formula; space group; method; ΔEf [eV atom⁻¹]
Ag2AlBO4; I-4; r²SCAN; -1.86
InPS2Se2; P1; DFT-LDA; -0.33